Computed values

According to PBEsol+DMFT, tetragonal BaCoS2 (P4/nmm, #129) has a maximum dynamically screened moment of a d shell in the paramagnetic state of 1.318 μB, a highest instantaneous on-site magnetic moment of the d electrons of 1.797 μB and a QP mass enhancement of 3.146. At the PBEsol+DMFT level, TaNi2Al5 (I4/mmm, #139) shows a maximum dynamically screened moment of a d shell in the paramagnetic state of 0.021 μB, a highest instantaneous on-site magnetic moment of the d electrons of 0.914 μB and a QP mass enhancement of 1.051. At the PBEsol+DMFT level, HfV3Pb2C2 (P3m1, #156) shows a maximum dynamically screened moment of a d shell in the paramagnetic state of 0.411 μB, a highest instantaneous on-site magnetic moment of the d electrons of 1.879 μB and a QP mass enhancement of 1.284. According to PBEsol+DMFT, cubic SrNbO3 (-0.8% biaxial strain in the (111) plane) has a maximum dynamically screened moment of a d shell in the paramagnetic state of 0.167 μB, a highest instantaneous on-site magnetic moment of the d electrons of 1.492 μB and a QP mass enhancement of 1.216. At the PBEsol+DMFT level, CuB2SiO6 (R-3, #148) shows a maximum dynamically screened moment of a d shell in the paramagnetic state of 0.932 μB and a highest instantaneous on-site magnetic moment of the d electrons of 0.967 μB. At the PBEsol+DMFT level, Ti3Ag2 (I4/mmm, #139) shows a maximum dynamically screened moment of a d shell in the paramagnetic state of 0.265 μB, a highest instantaneous on-site magnetic moment of the d electrons of 1.700 μB and a QP mass enhancement of 1.224. According to PBEsol+DMFT, RhPt5 (P4/mmm, #123) has a maximum dynamically screened moment of a d shell in the paramagnetic state of 0.254 μB, a highest instantaneous on-site magnetic moment of the d electrons of 1.298 μB and a QP mass enhancement of 1.073. According to PBEsol+DMFT, MoCr4Ga (F-43m, #216) has a maximum dynamically screened moment of a d shell in the paramagnetic state of 0.140 μB, a highest instantaneous on-site magnetic moment of the d electrons of 1.938 μB and a QP mass enhancement of 1.232. At the PBEsol+DMFT level, Pt5PdZn4 (P4/mmm, #123) shows a maximum dynamically screened moment of a d shell in the paramagnetic state of 0.054 μB, a highest instantaneous on-site magnetic moment of the d electrons of 0.746 μB and a QP mass enhancement of 1.031. At the PBEsol+DMFT level, LiNiI4 (P2/m, #10) shows a maximum dynamically screened moment of a d shell in the paramagnetic state of 0.489 μB, a highest instantaneous on-site magnetic moment of the d electrons of 1.082 μB and a QP mass enhancement of 1.712. At the PBEsol+DMFT level, 3R-MoS2 (R3m) (+2.25% shear strain between [11-20] and [0001]) shows a maximum dynamically screened moment of a d shell in the paramagnetic state of 0.000 μB and a highest instantaneous on-site magnetic moment of the d electrons of 1.718 μB. At the PBEsol+DMFT level, CaNiN (P4/mmm, #123) (+1.6% uniaxial strain along [001], other dimensions held) shows a maximum dynamically screened moment of a d shell in the paramagnetic state of 0.197 μB, a highest instantaneous on-site magnetic moment of the d electrons of 1.029 μB and a QP mass enhancement of 1.571. According to PBEsol+DMFT, Rh5Mn (P-3m1, #164) has a maximum dynamically screened moment of a d shell in the paramagnetic state of 2.955 μB and a highest instantaneous on-site magnetic moment of the d electrons of 3.304 μB. According to PBEsol+DMFT, Mn2Rh3As (P-3m1, #164) has a maximum dynamically screened moment of a d shell in the paramagnetic state of 3.903 μB and a highest instantaneous on-site magnetic moment of the d electrons of 4.005 μB. According to PBEsol+DMFT, W2CoPt2Ni (P4mm, #99) has a maximum dynamically screened moment of a d shell in the paramagnetic state of 1.622 μB and a highest instantaneous on-site magnetic moment of the d electrons of 1.855 μB. At the PBEsol+DMFT level, BiMoN3 (Ama2) shows a maximum dynamically screened moment of a d shell in the paramagnetic state of 0.046 μB and a highest instantaneous on-site magnetic moment of the d electrons of 1.646 μB. According to PBEsol+DMFT, TaCoGe (F-43m) has a maximum dynamically screened moment of a d shell in the paramagnetic state of 0.000 μB and a highest instantaneous on-site magnetic moment of the d electrons of 1.373 μB. At the PBEsol+DMFT level, Ir5NiSe8 (F-43m) shows a maximum dynamically screened moment of a d shell in the paramagnetic state of 0.140 μB, a highest instantaneous on-site magnetic moment of the d electrons of 1.025 μB and a QP mass enhancement of 1.102. According to PBEsol+DMFT, V2Ga3 (P-1, #2) has a maximum dynamically screened moment of a d shell in the paramagnetic state of 0.197 μB, a highest instantaneous on-site magnetic moment of the d electrons of 1.900 μB and a QP mass enhancement of 1.276. At the PBEsol+DMFT level, AgCu2O4 (Imma, #74) shows a maximum dynamically screened moment of a d shell in the paramagnetic state of 0.260 μB, a highest instantaneous on-site magnetic moment of the d electrons of 0.846 μB and a QP mass enhancement of 1.706. According to PBEsol+DMFT, Co5Pb (Cmmm, #65) has a maximum dynamically screened moment of a d shell in the paramagnetic state of 0.770 μB, a highest instantaneous on-site magnetic moment of the d electrons of 1.588 μB and a QP mass enhancement of 2.265. According to PBEsol+DMFT, TaRhCoZn (F-43m, #216) (+3.6% biaxial strain in the (110) plane) has a maximum dynamically screened moment of a d shell in the paramagnetic state of 0.414 μB, a highest instantaneous on-site magnetic moment of the d electrons of 1.460 μB and a QP mass enhancement of 1.454. At the PBEsol+DMFT level, Mn4FeIr3 (I4/mmm, #139) shows a maximum dynamically screened moment of a d shell in the paramagnetic state of 3.234 μB and a highest instantaneous on-site magnetic moment of the d electrons of 3.474 μB. At the PBEsol+DMFT level, MnPdPtO6 (P312, #149) shows a maximum dynamically screened moment of a d shell in the paramagnetic state of 2.977 μB and a highest instantaneous on-site magnetic moment of the d electrons of 3.165 μB.